| Crystal | Space group | System | Method | Remark | Result |
|---|---|---|---|---|---|
| ordered W$_{1.5}$Mo$_{0.5}$CSi | P3m1 | - | HSE12s+SOC | - | average DOS within approximately ±0.2 eV of the Fermi level 0.429 states/eV per atom |
| AgAuMgY | I4/mmm | - | WC | - | average DOS within approximately ±0.4 eV of the Fermi level 0.577 states/eV per atom |
| Al$_{6}$As$_{3}$P$_{2}$Sb | P3m1 | - | r2SCAN | - | formation energy per atom -0.56 eV per atom |
| Al$_{3}$La$_{2}$Sn | Pmm2 | - | r2SCAN+D3(BJ) | - | average DOS within approximately ±0.2 eV of the Fermi level 0.364 states/eV per atom |
| ZrW2S5Se | Cm | +2.25% biaxial strain in the (001) plane | PBEsol | - | calculated band gap 0.00 eV |
| In2SeS | P2/m | - | r2SCAN | - | conduction-band effective mass 0.32 m_0 |
| LaLuSe$_{3}$ | Pnma | - | SG4 | - | V/N 26.3 Å³ per atom |
| MgPdPt$_{6}$ | Fm$\bar{3}$m | - | SG4 | - | longitudinal sound speed in the polycrystalline material 4.433 km s⁻¹; isotropic aggregate V$_{S}$ 2.133 km s⁻¹; Debye temperature from elastic constants 290.6 K |
| CuPt$_{2}$Zn | Fm$\bar{3}$m | - | r2SCAN | - | formation energy per atom -0.42 eV per atom |
| HfIrSi$_{2}$ | Pmn2$_{1}$ | - | r2SCAN | - | volumetric mass density 11.73 g/cm³; average nearest-neighbor distance ⟨d$_{NN}$⟩ 2.534 Å; length of lattice vector a 3.996 Å; length of lattice vector b 5.766 Å; c lattice constant 5.245 Å; average distance from the Ir site to its 7 nearest neighbors 2.526 Å |
| CaCd$_{4}$La$_{3}$Si$_{4}$ | C2/m | - | r2SCAN | doubtful: the cell and its end members may not have kept one structure | formation energy referenced to the P63/mmc phases of LaCdSi and CaCdSi 11.41 meV per atom |
| La2AgCd3 | P-6m2 | at 1.5 GPa | HSE06 | - | average DOS within approximately ±0.2 eV of the Fermi level 0.574 states/eV per atom |
| Mg2La2Sb2N | I4/mmm | - | r2SCAN | - | V/N 24.2 Å³ per atom |
| Ti2VSi2 | P4/mbm | - | PBEsol | - | average DOS within approximately ±0.2 eV of the Fermi level 0.543 states/eV per atom |
| AgAlS$_{4}$Zn$_{2}$ | I$\bar{4}$2m | - | optB86b-vdW | - | conduction-band effective mass 0.19 m_0 |
| K2TlPO4 | Imm2 | - | PBEsol | - | formation energy per atom -2.00 eV per atom |